DFT results

InGeSb in R3m, no. 160; r²SCAN; mean atomic volume 26 A^3/atom